DFT results

formula; symmetry; case; functional; remark; result
Ta5Ti3C4; P3m1, #156; -; PBEsol; doubtful: the average over energy may be far from the value at the Fermi level itself, and can even change the other way; density of states within about 0.4 eV of the Fermi level 0.621 states/eV per atom
Co5CuO8; F-43m, #216; -; PBEsol; -; "density 6.260 g/cm³; mean distance to the nearest neighbour 1.898 Å; lattice constant a 8.020 Å; mean distance from the O site to its 4 nearest neighbours 1.908 Å"
WTeMo2O12; Cm; -; PBEsol; doubtful; hole mass (harmonic mean over directions) 1.569 m_e
IrTiO4; Pmmm, #47; -1% uniaxial strain along [010]; MACE-MPA-0 (machine-learned potential); -; "energy relative to the unstrained cell 1.079 meV/atom; uniaxial stress, positive in tension -3.198 GPa"